Computed values

in-plane diffusion of O in the Σ3 (112)/[1-10] symmetric tilt GB of BCC Nb by RPBE (remark: the same calculation in r2SCAN missed its lab check) -> solute segregation energy from the preferred site in bulk niobium (negative for binding) -0.24 eV